First-principles data

According to r2SCAN, ZnAcCsO$_3$ in P2$_1$/m, No. 11 has a VB1–VB2 splitting of 0.00 eV.